La2NbAsO8 [I-4m2] by r2SCAN meta-GGA -> highest Γ-point phonon frequency of the simulation cell 883.3 1/cm, mixing energy relative to LaNbO$_4$ and LaAsO$_4$ in the I41/amd structure 0.732 meV atom⁻¹
TiSn$_3$O$_8$ [Immm, #71] by r2SCAN meta-GGA -> highest Γ-point phonon frequency of the simulation cell 772.4 1/cm, mixing energy relative to TiO$_2$ and SnO$_2$ in the P42/mnm structure 24.09 meV atom⁻¹
Cs$_4$SnPbSb$_4$ [I222, #23] by DFT-LDA -> highest Γ-point phonon frequency of the simulation cell 174.1 1/cm, mixing energy relative to Cs$_2$SnSb$_2$ and Cs$_2$PbSb$_2$ in the Ibam structure 0.223 meV atom⁻¹
high-temperature BaGeO$_3$ by DFT (PBEsol) -> highest Γ-point phonon frequency of the simulation cell 776.9 1/cm
K2CaCdBiSb [I212121] by r2SCAN meta-GGA -> highest Γ-point phonon frequency of the simulation cell 203.4 1/cm, mixing energy relative to K$_2$CaCdSb$_2$ and K$_2$CaCdBi$_2$ in the P$\bar{4}$m2 structure 1.082 meV atom⁻¹
RbNa$_2$H$_3$ [Immm, #71] by r2SCAN+D4 -> highest Γ-point phonon frequency of the simulation cell 936.5 1/cm
CsNaMnTe$_2$ [I$\bar{4}$m2, #119] by DFT (PBEsol) -> highest Γ-point phonon frequency of the simulation cell 241.0 1/cm, largest atomic spin magnetic moment 4.467 μB
ordered InAs$_{0.8}$P$_{0.2}$ [Imm2, #44] by r2SCAN meta-GGA -> highest Γ-point phonon frequency of the simulation cell 311.7 1/cm
PtMn [P4/mmm], +1.5% biaxial strain in the (110) plane by PET-OMat-S (machine-learned potential) -> highest Γ-point phonon frequency of the simulation cell 228.7 1/cm
Sr$_3$CaAu$_4$P$_4$ [C2/m, #12] by r2SCAN meta-GGA -> highest Γ-point phonon frequency of the simulation cell 307.9 1/cm, mixing energy relative to SrAuP and CaAuP in the P63/mmc structure 5.080 meV atom⁻¹
H$_2$AsPZrO$_6$ [P3, #143] by optPBE-vdW -> highest Γ-point phonon frequency of the simulation cell 2474 1/cm
monoclinic AsO₈PSrZr [Cm, No. 8] by MACE-MPA-0 (machine-learned potential) -> highest Γ-point phonon frequency of the simulation cell 1091 1/cm
HfMoWO8 [P3m1] by HSE06+D3 -> highest Γ-point phonon frequency of the simulation cell 1074 1/cm
orthorhombic In₂KPbRbSn [Imm2, No. 44] by DFT (PBEsol) -> highest Γ-point phonon frequency of the simulation cell 136.1 1/cm, mixing energy relative to Rb$_2$In$_2$PbSn and K$_2$In$_2$PbSn in the P4mm structure 1.321 meV atom⁻¹
GaBNAs [P3m1] by DFT (PBEsol) -> highest Γ-point phonon frequency of the simulation cell 873.6 1/cm
ordered Si$_{0.75}$Ge$_{0.25}$O$_2$ [Cc, #9] by DFT (PBEsol) -> highest Γ-point phonon frequency of the simulation cell 1157 1/cm, mixing energy relative to SiO$_2$ and GeO$_2$ in the C2/c structure 7.497 meV atom⁻¹
Cd$_7$S$_4$Te$_2$Se [Imm2, #44] by HSE06 hybrid DFT -> highest Γ-point phonon frequency of the simulation cell 283.4 1/cm, mixing energy relative to Cd$_7$S$_4$Se$_3$ and Cd$_7$S$_4$Te$_3$ in the Imm2 structure 0.488 meV atom⁻¹
MgSeS [Cm, #8] by DFT (PBEsol) (remark: doubtful: it relaxed to a cell whose proportions differ from the given one's by over 8%) -> highest Γ-point phonon frequency of the simulation cell 391.9 1/cm, mixing energy relative to MgSe$_2$ and MgS$_2$ in the R$\bar{3}$m structure 18.35 meV atom⁻¹
Be4Se3S [Amm2] by r2SCAN meta-GGA -> highest Γ-point phonon frequency of the simulation cell 579.4 1/cm, mixing energy relative to BeS and BeSe in the P42/mnm structure 10.62 meV atom⁻¹
SrO [P6$_3$/mmc, #194] by DFT (PBEsol) -> highest Γ-point phonon frequency of the simulation cell 470.2 1/cm
Al$_2$GaAsP$_2$ [I$\bar{4}$m2, #119] by r2SCAN meta-GGA -> highest Γ-point phonon frequency of the simulation cell 449.0 1/cm
SrH$_2$PbO$_2$Cl$_2$ [Cm, #8] by MACE-MPA-0+D3(BJ) (machine-learned potential) -> highest Γ-point phonon frequency of the simulation cell 3674 1/cm
GaBiIn2S6 [Cm] by MACE-MPA-0+D3(BJ) (machine-learned potential) -> highest Γ-point phonon frequency of the simulation cell 333.8 1/cm
ScB$_3$N$_4$ [Pm, #6] by DFT (PBEsol) -> highest Γ-point phonon frequency of the simulation cell 1202 1/cm